Calculated properties

Sr3BaH4As4 [Imm2] | r2SCAN | ΔEf: -0.8 eV atom⁻¹
RbClF2 [R-3m], using the CsClF2 cell parameters | r2SCAN (remark: without LO-TO splitting) | highest phonon wavenumber at q = 0 (without LO–TO splitting): 443 1/cm